Calculated properties

AgCuPd$_{2}$ (R3m) by r2SCAN meta-GGA -> mean atoms-in-molecules (AIM) basin volume for Pd 15.9 Å³, mean atoms-in-molecules (AIM) basin volume for Cu 11.7 Å³, mean atoms-in-molecules (AIM) basin volume for Ag 15.4 Å³
AgCd$_{2}$Mg (Pmmn) by r2SCAN meta-GGA -> mean atoms-in-molecules (AIM) basin volume for Mg 6.7 Å³, mean atoms-in-molecules (AIM) basin volume for Ag 24.1 Å³, mean atoms-in-molecules (AIM) basin volume for Cd 23.5 Å³
Ga$_{12}$MgZn$_{6}$ (R$\bar{3}$) by r2SCAN meta-GGA -> mean atoms-in-molecules (AIM) basin volume for Mg 6.7 Å³, mean atoms-in-molecules (AIM) basin volume for Zn 16.4 Å³, mean atoms-in-molecules (AIM) basin volume for Ga 19.4 Å³
CsNaThF6 (P-3) by r2SCAN meta-GGA -> mean atoms-in-molecules (AIM) basin volume for Cs 33.8 Å³, mean atoms-in-molecules (AIM) basin volume for Na 8.9 Å³, mean atoms-in-molecules (AIM) basin volume for Th 16.1 Å³, mean atoms-in-molecules (AIM) basin volume for F 14.8 Å³
C$_{9}$H$_{12}$Cl$_{2}$N$_{4}$ (P$\bar{1}$) by r2SCAN+rVV10 -> mean atoms-in-molecules (AIM) basin volume for C 8.8 Å³, mean atoms-in-molecules (AIM) basin volume for H 5.4 Å³, mean atoms-in-molecules (AIM) basin volume for N 14.6 Å³, mean atoms-in-molecules (AIM) basin volume for Cl 30.8 Å³
Ba$_{2}$Pd$_{2}$Sn (Fdd2) by r2SCAN meta-GGA -> mean atoms-in-molecules (AIM) basin volume for Ba 28.2 Å³, mean atoms-in-molecules (AIM) basin volume for Pd 27.2 Å³, mean atoms-in-molecules (AIM) basin volume for Sn 31.8 Å³
YFeGa4 (P21/m) by r2SCAN meta-GGA -> mean atoms-in-molecules (AIM) basin volume for Y 15.7 Å³, mean atoms-in-molecules (AIM) basin volume for Fe 14.3 Å³, mean atoms-in-molecules (AIM) basin volume for Ga 18.4 Å³
ZnFe4F12 (C2/m) by r2SCAN+U -> mean atoms-in-molecules (AIM) basin volume for Zn 8.7 Å³, mean atoms-in-molecules (AIM) basin volume for Fe 9.0 Å³, mean atoms-in-molecules (AIM) basin volume for F 14.2 Å³
BCsK$_{2}$Se$_{3}$ (Pmmn) by r2SCAN+rVV10 -> mean atoms-in-molecules (AIM) basin volume for Cs 45.6 Å³, mean atoms-in-molecules (AIM) basin volume for K 22.3 Å³, mean atoms-in-molecules (AIM) basin volume for B 9.0 Å³, mean atoms-in-molecules (AIM) basin volume for Se 46.1 Å³
La$_{3}$PS$_{2}$ (P$\bar{3}$m1) by r2SCAN+rVV10 -> mean atoms-in-molecules (AIM) basin volume for La 22.5 Å³, mean atoms-in-molecules (AIM) basin volume for P 31.3 Å³, mean atoms-in-molecules (AIM) basin volume for S 28.8 Å³
Y2Rh3Zn (P63/mmc) by r2SCAN meta-GGA -> mean atoms-in-molecules (AIM) basin volume for Y 15.0 Å³, mean atoms-in-molecules (AIM) basin volume for Rh 20.8 Å³, mean atoms-in-molecules (AIM) basin volume for Zn 13.7 Å³
Ba$_{8}$Bi$_{5}$I (I$\bar{4}$) by r2SCAN+rVV10 -> mean atoms-in-molecules (AIM) basin volume for Ba 31.6 Å³, mean atoms-in-molecules (AIM) basin volume for Bi 58.5 Å³, mean atoms-in-molecules (AIM) basin volume for I 52.4 Å³